Simulation summary

The reaction O-H* + HfCl4 → O-HfCl3* + HCl at a full inhibitor layer of trimethoxy(phenyl)silane (bound by SiPh(OMe)3 + H* → SiC8H11O2* + CH4O; 2.1 per nm²) on a-SiO$_{2}$ (4.1 OH/nm²) (10 Pa gas pressure, 1.45 nm² cell) was studied in transition-state theory on rev-vdW-DF2//r2SCAN+rVV10 (remark: not checked against measurements; one patch of a glass that a learned potential made; the slab has a lower form; with estimated vibrations), where its lg(r$_{net}$ / s⁻¹) per site, competing pathways excluded, T = 150 °C equals 3.7, its lg(r$_{net}$ / s⁻¹) per site, competing pathways excluded, T = 250 °C equals 2.8 and its lg(r$_{net}$ / s⁻¹) per site, competing pathways excluded, T = 350 °C equals 2.1. The reaction N-H* + Hf(MeCp)2Me(OMe) → N-Hf(MeCp)2Me* + MeOH (Hf(MeCp)2Me(OMe) = methoxo(methyl)bis(methylcyclopentadienyl)hafnium) at a full inhibitor layer of acetylacetone (enol) (bound by Hacac + NH2* → C5H7O2* + NH3; 3.4 per nm²), less one molecule per cell, on amorphous Si$_{3}$N$_{4}$ surface with 4.3 NH$_{2}$ nm⁻² and 4.3 NH nm⁻² (10 Pa gas pressure, 1.16 nm² cell) was studied in transition-state theory on optB88-vdW//r2SCAN+rVV10 (remark: not checked against measurements; a higher saddle may lie on the way; a spectator ligand has slipped on or left its metal; its edge-sharing tetrahedra may be unusually reactive; one patch of a glass that a learned potential made; the slab has a lower form; with estimated vibrations), where its lg(r$_{net}$ / s⁻¹) per site, competing pathways excluded, T = 150 °C equals -31.3, its lg(r$_{net}$ / s⁻¹) per site, competing pathways excluded, T = 250 °C equals -26.3 and its lg(r$_{net}$ / s⁻¹) per site, competing pathways excluded, T = 350 °C equals -22.8.